Calculated properties

V2WO6 (P42/mnm) by r2SCAN → net magnetic moment μ 0.00 μB per atom
TiMn2 (P63/mmc), (10-11) surface by r2SCAN → workfunction 3.60 eV